La₄HfTi₃O₁₄ (space group R3̄m, #166)
functional: r2SCAN0
theoretical lowest direct band-gap energy E_dir: 5.492 eV

HfZrTiN₃ (space group Imm2, #44), +1.6% uniaxial strain along [100], other dimensions held
functional: r2SCAN+rVV10
N(E) within ~0.2 eV of E_F: 0.390 states/eV per atom

Mo₃ReS₈ (space group Pmm2, #25), +1.5% uniaxial strain along [100]
functional: PBE+D3(BJ)
N(E) within ~0.4 eV of E_F: 0.255 states/eV per atom
E_strain: 1.925 meV per atom
applied uniaxial stress (σ > 0 for tension): 2.422 GPa

GeSiO₄ (space group Cmmm, #65), -1.2% uniaxial strain along [100]
functional: r²SCAN
volume per atom: 8.5 Å3/atom